First-principles data

Compound & Symmetry & Case & Method & Energy to give off solid Zn by the RPA [eV per Zn atom] \\
\hline
ZnSnSbP & I212121 & reaction: release_Zn & the RPA on a reaction (on r2SCAN's orbitals) & -0.09 \\